Compound & Space group & Functional & Calculated band gap [eV] \\
\hline
Cs3K3CaBr8 & R-3m & HSE & 5.6 \\